1. α-cristobalite SiO2(101) with 4.9 single silanols per nm², reaction O-SiH(NMe2)(OH)* + H2O → O-SiH(OH)2* + HNMe2 (co-reactant's ligand exchange; following O-H* + SiH(NMe2)3 → O-SiH(NMe2)2* + HNMe2 and then O-SiH(NMe2)2* + H2O → O-SiH(NMe2)(OH)* + HNMe2; the grafted Si is bonded to one O of the surface), 1.63 nm² cell: transition-state theory on RPBE//r²SCAN+rVV10 (remark: r2SCAN+rVV10 missed its lab check on barriers; a higher saddle may lie on the way) log10 of the number of barrier crossings per second per free site from the gas at 1 Torr and 100 °C -5.2, log10 of the number of barrier crossings per second per free site from the gas at 1 Torr and 200 °C -3.8, log10 of the number of barrier crossings per second per free site from the gas at 1 Torr and 300 °C -2.8, log10 of the number of barrier crossings per second per free site from the gas at 1 Torr and 400 °C -2.2, base-10 log of the elementary-step rate constant, in s⁻¹, from the adsorbed initial state at 100 °C 0.4, base-10 log of the elementary-step rate constant, in s⁻¹, from the adsorbed initial state at 200 °C 2.9